Computed values

At the ωB97X-D3(BJ) level, the complex of W(SiH₃)Br₄ with HBr resulting from gas-phase silyl group transfer between WBr₅ and SiH₄ (doublet) shows a net spin population on the first reactant's atoms of 1.00.
According to ωB97X-D3(BJ), the transition state of the gas-phase ligand exchange MoH2Cp2 + AlH3 → MoH3Cp + AlH2Cp (triplet path) has a net spin population on the first reactant's atoms of 1.95.
At the ωB97X-D3(BJ) level, the reactant-side complex (gas-phase ligand exchange, MoOCl₃ + AlH₃ → MoH(O)Cl₂ + AlH₂Cl) (doublet) shows a net spin population on the first reactant's atoms of 0.99.
According to ωB97X-D3(BJ), the reactant complex of the gas-phase reaction WCl5 + cyclo[CH2SiH2CH2SiH2] → W(CH2SiH2CH2SiH2Cl)Cl4 (doublet; second reactant: a molecular model of a carbosilane ring of two Si; surface modeled: a low-k organosilicate) has a net spin population on the first reactant's atoms of 0.99.
According to ωB97X-D3(BJ), the reactant complex (RC) for the abstraction ZnCl₂(g) + SiCl₃(g) → ZnCl(g) + SiCl₄(g) (doublet) has a net spin population on the first reactant's atoms of 0.06.
At the ωB97X-D3(BJ) level, the TS of the addition channel leading to Mo(NH₂O)(OH)I₂ in the gas-phase reaction of MoO₂I₂ with NH₃ (triplet path, step 1 of 2) shows a net spin population on the first reactant's atoms of 1.69.
At the ωB97X-D3(BJ) level, the transition state of the gas-phase ligand exchange Co(acac)2 + BH3 → CoH(acac) + BH2OC(CH3)(CHC(CH3)(O)) (quartet path, step 2 of 2; acac: acetylacetonate) shows a net spin population on the first reactant's atoms of 2.85.
According to ωB97X-D3(BJ), the product complex of the gas-phase ligand exchange Co(tmeda)Cl2 + AlH3 → CoH(tmeda)Cl + AlH2Cl (quartet; tmeda: tetramethylethylenediamine) has a net spin population on the first reactant's atoms of 2.85.